{"compound": "H-covered Ge(100)-p(2×1) with all dimers doubly occupied (one H per dimer Ge)", "system": "surface Ge atom (bonded to 3 Ge, and to O of the adsorbate; level with the adsorbate-free surface's top heavy atom) beside reacted atomic O (turned into OH (with H from the slab, on Ge)), coverage 0.78 × 10¹⁴ cm⁻²", "method": "r²SCAN on r²SCAN+rVV10 geometries", "remark": "other products may be lower", "Bader charge of Ge (ground state) [e]": 0.64, "Bader charge of Ge (with the core hole, counting its charge) [e]": 0.40}
{"compound": "hexagonal La2O3", "space_group": "P-3m1", "system": "Si-Ge pair (SiLa–GeLa), charge 0, atom: Ge with 3 O at 1.90 to 2.11 Å, part of the defect", "method": "r²SCAN", "Bader charge of Ge (ground state) [e]": 1.24}
{"compound": "NbAl3", "space_group": "I4/mmm", "system": "Ge on Nb's site", "method": "r²SCAN", "Bader charge of Ge [e]": -1.48, "magnetic moment of Ge [μB]": 0, "relaxation volume [Å³]": 6.9, "shortest Ge-Al distance [Å]": 2.69}